orthorhombic Nb3B3C (space group Cmcm), r2SCAN structure, axes c < a < b by DFT-PBEsol -> areal ballistic conductance for transport normal to the (111) plane 0.513 ×10¹⁵ S/m²
hexagonal Mg2Tl (space group P-62m), r2SCAN structure by LAK -> areal ballistic conductance for transport normal to the (0001) plane 0.551 ×10¹⁵ S/m², areal ballistic conductance for transport normal to the (10-10) plane 0.440 ×10¹⁵ S/m², areal ballistic conductance for transport normal to the (11-20) plane 0.432 ×10¹⁵ S/m², areal ballistic conductance for transport normal to the (10-11) plane 0.561 ×10¹⁵ S/m²
B2 LiTl, r2SCAN structure by DFT-PBEsol -> areal ballistic conductance for transport normal to the (001) plane 0.789 ×10¹⁵ S/m², areal ballistic conductance for transport normal to the (110) plane 0.879 ×10¹⁵ S/m², areal ballistic conductance for transport normal to the (111) plane 0.938 ×10¹⁵ S/m²
Ba (space group Cmcm), r2SCAN structure, axes a < c < b by DFT (r2SCAN) (remark: the structure isn't fully relaxed; the lattice has imaginary phonons at 295 K in one or more functionals) -> areal ballistic conductance for transport normal to the (001) plane 0.225 ×10¹⁵ S/m², areal ballistic conductance for transport normal to the (100) plane 0.227 ×10¹⁵ S/m², areal ballistic conductance for transport normal to the (010) plane 0.215 ×10¹⁵ S/m², areal ballistic conductance for transport normal to the (110) plane 0.226 ×10¹⁵ S/m², areal ballistic conductance for transport normal to the (101) plane 0.238 ×10¹⁵ S/m², areal ballistic conductance for transport normal to the (011) plane 0.234 ×10¹⁵ S/m²
YPdAl (space group Pnma), r2SCAN structure, axes b < a < c by DFT (r2SCAN) -> areal ballistic conductance for transport normal to the (001) plane 0.304 ×10¹⁵ S/m², areal ballistic conductance for transport normal to the (100) plane 0.375 ×10¹⁵ S/m², areal ballistic conductance for transport normal to the (010) plane 0.406 ×10¹⁵ S/m², areal ballistic conductance for transport normal to the (110) plane 0.417 ×10¹⁵ S/m², areal ballistic conductance for transport normal to the (101) plane 0.371 ×10¹⁵ S/m², areal ballistic conductance for transport normal to the (011) plane 0.397 ×10¹⁵ S/m²
orthorhombic IrGe (space group Pnma), r2SCAN structure, axes b < a < c by LAK -> areal ballistic conductance for transport normal to the (001) plane 0.645 ×10¹⁵ S/m², areal ballistic conductance for transport normal to the (100) plane 0.509 ×10¹⁵ S/m², areal ballistic conductance for transport normal to the (010) plane 0.795 ×10¹⁵ S/m², areal ballistic conductance for transport normal to the (110) plane 0.752 ×10¹⁵ S/m², areal ballistic conductance for transport normal to the (101) plane 0.539 ×10¹⁵ S/m², areal ballistic conductance for transport normal to the (011) plane 0.797 ×10¹⁵ S/m²
cubic Li2MgIn (space group Fm-3m), r2SCAN structure by r2SCAN+SOC -> areal ballistic conductance for transport normal to the (001) plane 0.613 ×10¹⁵ S/m², areal ballistic conductance for transport normal to the (110) plane 0.635 ×10¹⁵ S/m², areal ballistic conductance for transport normal to the (111) plane 0.657 ×10¹⁵ S/m²
AlB2-type YB2, r2SCAN structure by hybrid DFT (HSE06) -> areal ballistic conductance for transport normal to the (0001) plane 0.521 ×10¹⁵ S/m², areal ballistic conductance for transport normal to the (10-10) plane 0.601 ×10¹⁵ S/m², areal ballistic conductance for transport normal to the (11-20) plane 0.596 ×10¹⁵ S/m², areal ballistic conductance for transport normal to the (10-11) plane 0.575 ×10¹⁵ S/m²
L12 Al3Lu (space group Pm-3m), r2SCAN structure by hybrid DFT (HSE06) -> areal ballistic conductance for transport normal to the (001) plane 0.577 ×10¹⁵ S/m², areal ballistic conductance for transport normal to the (110) plane 0.571 ×10¹⁵ S/m², areal ballistic conductance for transport normal to the (111) plane 0.546 ×10¹⁵ S/m²
orthorhombic HfAu3 (space group Pmmn), r2SCAN structure, axes a < c < b by hybrid DFT (HSE06) -> areal ballistic conductance for transport normal to the (111) plane 0.493 ×10¹⁵ S/m²
AuTe2I (space group Pmma), r2SCAN structure, axes b < c < a by r2SCAN+SOC (remark: without dispersion, so weakly bound layers or chains may lie too far apart; its Fermi surface is small, so slight doping could change this greatly) -> areal ballistic conductance for transport normal to the (001) plane 0.0388 ×10¹⁵ S/m², areal ballistic conductance for transport normal to the (100) plane 0.0192 ×10¹⁵ S/m², areal ballistic conductance for transport normal to the (010) plane 0.0574 ×10¹⁵ S/m², areal ballistic conductance for transport normal to the (110) plane 0.0557 ×10¹⁵ S/m², areal ballistic conductance for transport normal to the (101) plane 0.0374 ×10¹⁵ S/m², areal ballistic conductance for transport normal to the (011) plane 0.0539 ×10¹⁵ S/m²
hexagonal LuPdAl (space group P-62m) by RPBE (remark: not checked against measurements; the lattice has imaginary phonons at 295 K in one or more functionals) -> areal ballistic conductance for transport normal to the (0001) plane 0.724 ×10¹⁵ S/m², areal ballistic conductance for transport normal to the (10-10) plane 0.409 ×10¹⁵ S/m², areal ballistic conductance for transport normal to the (11-20) plane 0.414 ×10¹⁵ S/m², areal ballistic conductance for transport normal to the (10-11) plane 0.708 ×10¹⁵ S/m², average Sharvin conductance per unit area over all plane orientations 0.576 ×10¹⁵ S/m²
trigonal SrGe2, r2SCAN structure by DFT-PBEsol -> areal ballistic conductance for transport normal to the (0001) plane 0.0739 ×10¹⁵ S/m², areal ballistic conductance for transport normal to the (10-10) plane 0.128 ×10¹⁵ S/m², areal ballistic conductance for transport normal to the (11-20) plane 0.129 ×10¹⁵ S/m², areal ballistic conductance for transport normal to the (10-11) plane 0.113 ×10¹⁵ S/m²
orthorhombic ScCd7 (space group Cmcm), r2SCAN structure, axes a < c < b by hybrid DFT (HSE06) -> areal ballistic conductance for transport normal to the (111) plane 0.432 ×10¹⁵ S/m²
hexagonal SrTl2 (space group P6_3/mmc), r2SCAN structure by LAK -> areal ballistic conductance for transport normal to the (0001) plane 0.131 ×10¹⁵ S/m², areal ballistic conductance for transport normal to the (10-10) plane 0.147 ×10¹⁵ S/m², areal ballistic conductance for transport normal to the (11-20) plane 0.149 ×10¹⁵ S/m², areal ballistic conductance for transport normal to the (10-11) plane 0.145 ×10¹⁵ S/m²
Nb2CAs MAX phase (space group P6_3/mmc), r2SCAN structure by LAK -> areal ballistic conductance for transport normal to the (0001) plane 0.643 ×10¹⁵ S/m², areal ballistic conductance for transport normal to the (10-10) plane 0.550 ×10¹⁵ S/m², areal ballistic conductance for transport normal to the (11-20) plane 0.551 ×10¹⁵ S/m², areal ballistic conductance for transport normal to the (10-11) plane 0.560 ×10¹⁵ S/m²
orthorhombic Pd3Be (space group Cmcm), r2SCAN structure, axes a < c < b by DFT (r2SCAN) -> areal ballistic conductance for transport normal to the (001) plane 0.540 ×10¹⁵ S/m², areal ballistic conductance for transport normal to the (100) plane 0.737 ×10¹⁵ S/m², areal ballistic conductance for transport normal to the (010) plane 0.575 ×10¹⁵ S/m², areal ballistic conductance for transport normal to the (110) plane 0.714 ×10¹⁵ S/m², areal ballistic conductance for transport normal to the (101) plane 0.701 ×10¹⁵ S/m², areal ballistic conductance for transport normal to the (011) plane 0.532 ×10¹⁵ S/m²
orthorhombic Ca2Pd2Ge (space group Fdd2), r2SCAN structure, axes c < a < b by r2SCAN+SOC -> areal ballistic conductance for transport normal to the (111) plane 0.105 ×10¹⁵ S/m²
orthorhombic CaPtGe2 (space group Immm), r2SCAN structure, axes a < b < c by hybrid DFT (HSE06) -> areal ballistic conductance for transport normal to the (111) plane 0.385 ×10¹⁵ S/m²
hexagonal LuIr3B2 (space group P6/mmm) by DFT (r2SCAN) (remark: not checked against measurements; the lattice has imaginary phonons at 295 K in one or more functionals) -> areal ballistic conductance for transport normal to the (0001) plane 0.663 ×10¹⁵ S/m², areal ballistic conductance for transport normal to the (10-10) plane 0.341 ×10¹⁵ S/m², areal ballistic conductance for transport normal to the (11-20) plane 0.343 ×10¹⁵ S/m², areal ballistic conductance for transport normal to the (10-11) plane 0.605 ×10¹⁵ S/m², average Sharvin conductance per unit area over all plane orientations 0.480 ×10¹⁵ S/m²
α-Ti, r2SCAN structure by LAK (remark: the lattice has imaginary phonons at 295 K in one or more functionals) -> areal ballistic conductance for transport normal to the (0001) plane 0.651 ×10¹⁵ S/m², areal ballistic conductance for transport normal to the (10-10) plane 0.580 ×10¹⁵ S/m², areal ballistic conductance for transport normal to the (11-20) plane 0.591 ×10¹⁵ S/m², areal ballistic conductance for transport normal to the (10-11) plane 0.599 ×10¹⁵ S/m²
γ2′-AuCd by TASK (remark: not checked against measurements) -> areal ballistic conductance for transport normal to the (111) plane 0.797 ×10¹⁵ S/m², average Sharvin conductance per unit area over all plane orientations 0.807 ×10¹⁵ S/m²
ScGe2 (space group Cmcm) by DFT-PBEsol (remark: not checked against measurements) -> areal ballistic conductance for transport normal to the (001) plane 0.710 ×10¹⁵ S/m², areal ballistic conductance for transport normal to the (100) plane 0.592 ×10¹⁵ S/m², areal ballistic conductance for transport normal to the (010) plane 0.487 ×10¹⁵ S/m², areal ballistic conductance for transport normal to the (110) plane 0.586 ×10¹⁵ S/m², areal ballistic conductance for transport normal to the (101) plane 0.634 ×10¹⁵ S/m², areal ballistic conductance for transport normal to the (011) plane 0.710 ×10¹⁵ S/m²
tetragonal LaCu2Si2 (space group I4/mmm), r2SCAN structure by LAK -> areal ballistic conductance for transport normal to the (001) plane 0.493 ×10¹⁵ S/m², areal ballistic conductance for transport normal to the (100) plane 0.477 ×10¹⁵ S/m², areal ballistic conductance for transport normal to the (110) plane 0.449 ×10¹⁵ S/m², areal ballistic conductance for transport normal to the (101) plane 0.482 ×10¹⁵ S/m², areal ballistic conductance for transport normal to the (111) plane 0.458 ×10¹⁵ S/m²